First-principles data

At the HSE06 level, tin-site aluminum paired with tin-site gallium in rutile SnO2 (charge -1, spin 1/2, about Cs symmetry, nucleus: Sn with 6 O at 2.04 to 2.11 Å, 3.6 Å from the atom with the most spin) (remark: the isotropic part lacks core polarization) shows a smallest-magnitude principal value of the ¹¹⁹Sn hyperfine tensor of 12.7 MHz, an intermediate-magnitude principal value of the ¹¹⁹Sn hyperfine tensor of 14.0 MHz and a principal ¹¹⁹Sn hyperfine coupling constant of largest magnitude of 14.4 MHz.